First-principles data

| Formula | Symmetry | System | Theory | Result |
|---|---|---|---|---|
| Ca₃Zn₉Al₂ (001) | #71 | Ca termination above 2 Zn | DFT (r2SCAN) | outer atoms move out from slab middle (Ca) 0.05 Å |
| Ba₃Zr₂MoO₉ (100) | #12 | half a plane of O termination above BaZrO | r²SCAN+U | outer atoms move out from slab middle (O) 0.33 Å |
| Ba₁₀Bi₄O₃ (101) | #139 | half a plane of BaO termination above Ba, BaO and Ba | r²SCAN+rVV10 | outer atoms move out from slab middle (Ba) 0.18 Å; outer atoms move out from slab middle (O) -0.14 Å |
| C14 TiCr2 | P63/mmc | (10-10) surface, ending in Ti2Cr over 2 Cr | DFT (r2SCAN) | outer atoms move out from slab middle (Ti) -0.10 Å; outer atoms move out from slab middle (Cr) -0.17 Å |